Task: estimate the DFT (LDA) result for Ti3MoSi3Ge [Pmm2] (+0.8% biaxial strain in the (100) plane).
Answer: density of electronic states g(E) within roughly 0.2 eV on either side of the Fermi level 0.617 states/eV per atom

Q: What does DFT (LDA) give for B2 NiMn ([001]–[110] shear strain: +4.5%)?
A: The density of electronic states g(E) within roughly 0.2 eV on either side of the Fermi level is 1.104 states/eV per atom, the spin polarisation near the Fermi level is -31.52 %, the maximum local spin moment is 3.196 μ_B, the elastic strain energy is 8.729 meV per atom and the shear stress σs is 5.369 GPa.

Task: estimate the MS2 result for a sheet of ZrTe2 (+1% uniaxial strain along a shortest lattice vector).
Answer: density of electronic states g(E) within roughly 0.2 eV on either side of the Fermi level 0.263 states/eV per atom

Q: What does DFT-r2SCAN give for silver(I) metaphosphate (AgPO₃) [No. 167] (remark: doubtful)?
A: The density of electronic states g(E) within roughly 0.2 eV on either side of the Fermi level is 0.159 states/eV per atom.

Q: What does DFT-PBE give for Mn₂AlC₂ [No. 65]?
A: The density of electronic states g(E) within roughly 0.2 eV on either side of the Fermi level is 0.676 states/eV per atom, the spin polarisation near the Fermi level is -1.61 % and the maximum local spin moment is 0.525 μ_B.

Q: What does DFT-PBE give for cubic titanium monocarbide?
A: The density of electronic states g(E) within roughly 0.2 eV on either side of the Fermi level is 0.150 states/eV per atom, the Voigt–Reuss–Hill shear modulus is 180.3 GPa, the isotropic Young's modulus in the Voigt–Reuss–Hill (VRH) scheme is 437.4 GPa, the second-order elastic constant C11 is 520.1 GPa, the second-order elastic constant C12 is 121.2 GPa and the second-order elastic constant C44 is 168.5 GPa.
Experimentally, TiC (Fm-3m) has a shear modulus of 193.1 GPa, a Young's modulus of 451 GPa (NaCl type, 298 K), a C11 of 500 GPa (NaCl structure), a C12 of 110 GPa (single crystal) and a C44 of 178 GPa (single crystal, 298 K).

Q: What does DFT-r2SCAN give for Ga₂SbPAs₂ [No. 119]?
A: The density of electronic states g(E) within roughly 0.2 eV on either side of the Fermi level is 0.380 states/eV per atom.

Q: What does DFT-PBE give for Sr₂BiNbO₆ [No. 123]?
A: The density of electronic states g(E) within roughly 0.2 eV on either side of the Fermi level is 0.124 states/eV per atom.